Calculated properties

Compound & Symmetry & System & Method & Result & measured \\
\hline
Ca$_{15}$Eu(O$_2$)$_{16}$ & I4/mmm, No. 139 & - & PBE0 & crystallographic density D$_x$ 3.56 g/cm3; energy relative to competing phases 149 meV/atom & - \\
Sc$_3$Pt$_5$Bi$_4$ & P$\bar{4}$3m, No. 215 & - & r2SCAN+rVV10 & crystallographic density D$_x$ 12.08 g/cm3; energy relative to competing phases 211 meV/atom; cohesive energy E$_c$ 5.15 eV/atom; electronic DOS g(E$_F$) 0.93 per eV per atom & - \\
Y$_3$Sc$_7$O$_{14}$ & Cm, No. 8 & - & r2SCAN meta-GGA & crystallographic density D$_x$ 4.80 g/cm3; energy relative to competing phases 30 meV/atom; cohesive energy E$_c$ 7.07 eV/atom; electronic DOS g(E$_F$) 0.11 per eV per atom & - \\
Ag3SbSe4 & I-42m & - & r2SCAN+rVV10 & crystallographic density D$_x$ 5.82 g/cm3; energy relative to competing phases 52 meV/atom; cohesive energy E$_c$ 3.01 eV/atom & - \\
LiScO$_2$ & R$\bar{3}$m, No. 166 & - & r2SCAN meta-GGA & crystallographic density D$_x$ 3.44 g/cm3; energy relative to competing phases 44 meV/atom; cohesive energy E$_c$ 6.03 eV/atom & - \\
Li$_2$Ni$_4$O$_5$ & P6$_3$mc, No. 186 & - & r2SCAN+U+rVV10 & crystallographic density D$_x$ 5.69 g/cm3; energy relative to competing phases 33 meV/atom & - \\
CaIrSn2 & Immm & - & rev-vdW-DF2 & crystallographic density D$_x$ 8.21 g/cm3; energy relative to competing phases 70 meV/atom; electronic DOS g(E$_F$) 0.56 per eV per atom & - \\
Dy2O3 & P-3m1 & - & r2SCAN meta-GGA & crystallographic density D$_x$ 9.21 g/cm3; energy relative to competing phases 44 meV/atom & Dy2O3 (Ia-3): density 8.16 g/cm³ \\
Al3(NH)(NH2)N2 & P21 & - & r2SCAN meta-GGA & crystallographic density D$_x$ 2.50 g/cm3; energy relative to competing phases 27 meV/atom; cohesive energy E$_c$ 4.78 eV/atom & - \\
Cu$_3$Cd$_2$Si & P4$_1$32, No. 213 & - & r2SCAN meta-GGA & crystallographic density D$_x$ 8.45 g/cm3; energy relative to competing phases 39 meV/atom; cohesive energy E$_c$ 3.09 eV/atom; electronic DOS g(E$_F$) 0.26 per eV per atom & - \\
FeNiB & Fmmm, No. 69 & - & r2SCAN meta-GGA & crystallographic density D$_x$ 7.83 g/cm3; energy relative to competing phases 55 meV/atom; cohesive energy E$_c$ 5.38 eV/atom; electronic DOS g(E$_F$) 0.56 per eV per atom & - \\
ordered SnSe$_{0.5}$S$_{0.5}$ & Cm, No. 8 & - & optB86b-vdW & crystallographic density D$_x$ 5.61 g/cm3; energy relative to competing phases 13 meV/atom & - \\
Zr$_{12}$C$_8$S$_5$ & R3m, No. 160 & - & r2SCAN meta-GGA & crystallographic density D$_x$ 5.83 g/cm3; energy relative to competing phases 71 meV/atom; cohesive energy E$_c$ 7.09 eV/atom; electronic DOS g(E$_F$) 0.30 per eV per atom & - \\
In2AsP & I-42d & - & r2SCAN+rVV10 & crystallographic density D$_x$ 5.21 g/cm3; energy relative to competing phases 2 meV/atom; cohesive energy E$_c$ 3.33 eV/atom & - \\
KBa$_2$Pu$_2$O$_6$F & Cmc2$_1$, No. 36 & - & r2SCAN+rVV10 & crystallographic density D$_x$ 7.12 g/cm3; energy relative to competing phases 104 meV/atom; cohesive energy E$_c$ 5.78 eV/atom & - \\
Mo$_5$Al$_{22}$ & Fdd2, No. 43 & - & r2SCAN meta-GGA & crystallographic density D$_x$ 4.35 g/cm3; energy relative to competing phases 7 meV/atom; cohesive energy E$_c$ 4.25 eV/atom; electronic DOS g(E$_F$) 0.14 per eV per atom & - \\
ZrTaN & P4/nmm, No. 129 & - & r2SCAN meta-GGA & crystallographic density D$_x$ 11.15 g/cm3; energy relative to competing phases 13 meV/atom; cohesive energy E$_c$ 7.41 eV/atom; electronic DOS g(E$_F$) 0.58 per eV per atom & - \\
BiSbO3 & Pnma & - & r2SCAN+rVV10 & crystallographic density D$_x$ 7.37 g/cm3; cohesive energy E$_c$ 4.18 eV/atom & - \\
Cs$_2$B$_3$C$_{13}$ & Cmmm, No. 65 & - & r2SCAN meta-GGA & crystallographic density D$_x$ 2.75 g/cm3; cohesive energy E$_c$ 6.72 eV/atom; electronic DOS g(E$_F$) 0.152 per eV per atom & - \\
KSi$_2$Se$_4$ & C2/m, No. 12 & - & r2SCAN+rVV10 & crystallographic density D$_x$ 3.26 g/cm3; energy relative to competing phases 102 meV/atom; cohesive energy E$_c$ 3.72 eV/atom & - \\
NdPaO$_4$ & P4/mmm, No. 123 & - & r2SCAN meta-GGA & crystallographic density D$_x$ 8.91 g/cm3 & - \\
Na2CuSb & Cmcm & - & r2SCAN+rVV10 & crystallographic density D$_x$ 4.01 g/cm3; energy relative to competing phases 36 meV/atom; cohesive energy E$_c$ 2.65 eV/atom & - \\
HfN & P6$_3$/mmc, No. 194 & no spin & r2SCAN meta-GGA & crystallographic density D$_x$ 13.55 g/cm3; cohesive energy E$_c$ 7.34 eV/atom; electronic DOS g(E$_F$) 0.167 per eV per atom & HfN (Fm-3m): density 13.8 g/cm³, cohesive energy 8.04 eV per atom \\
Zr$_2$O$_2$SeS & P4mm, No. 99 & - & r2SCAN+rVV10 & crystallographic density D$_x$ 5.66 g/cm3; cohesive energy E$_c$ 6.63 eV/atom & - \\
Pb$_2$YSbO$_6$ & C2, No. 5 & - & r2SCAN meta-GGA & crystallographic density D$_x$ 8.26 g/cm3; energy relative to competing phases 11 meV/atom; cohesive energy E$_c$ 4.98 eV/atom & - \\
WIr$_8$Tl & Cmmm, No. 65 & - & r2SCAN meta-GGA & crystallographic density D$_x$ 19.68 g/cm3; cohesive energy E$_c$ 6.75 eV/atom; electronic DOS g(E$_F$) 0.647 per eV per atom & - \\
TeO$_3$ & Pnma, No. 62 & - & r2SCAN meta-GGA & crystallographic density D$_x$ 6.22 g/cm3; energy relative to competing phases 17 meV/atom; cohesive energy E$_c$ 3.62 eV/atom & TeO3 (amorphous, α): density 5.075 g/cm³ (289 K) \\
Rh$_3$PdBe$_3$ & I4mm, No. 107 & - & r2SCAN meta-GGA & crystallographic density D$_x$ 9.38 g/cm3; energy relative to competing phases 34 meV/atom; cohesive energy E$_c$ 5.08 eV/atom; electronic DOS g(E$_F$) 0.61 per eV per atom & - \\
PbHfS$_3$ & Pnma, No. 62 & - & r2SCAN meta-GGA & crystallographic density D$_x$ 6.59 g/cm3; energy relative to competing phases -14 meV/atom; cohesive energy E$_c$ 4.97 eV/atom & density 6.84 g/cm³ (orthorhombic, X-ray density) \\
Sc3Zr4MoN8 & I4/mmm & - & r2SCAN meta-GGA & crystallographic density D$_x$ 6.38 g/cm3; cohesive energy E$_c$ 6.79 eV/atom; electronic DOS g(E$_F$) 0.226 per eV per atom & - \\
Cu7Pd24InS14 & Cm & - & r2SCAN meta-GGA & crystallographic density D$_x$ 8.32 g/cm3; energy relative to competing phases 38 meV/atom; cohesive energy E$_c$ 4.01 eV/atom; electronic DOS g(E$_F$) 0.37 per eV per atom & - \\
Hf$_{12}$Os$_9$Ag$_5$ & Cmmm, No. 65 & - & r2SCAN meta-GGA & crystallographic density D$_x$ 16.03 g/cm3; energy relative to competing phases 60 meV/atom; cohesive energy E$_c$ 6.80 eV/atom; electronic DOS g(E$_F$) 0.39 per eV per atom & - \\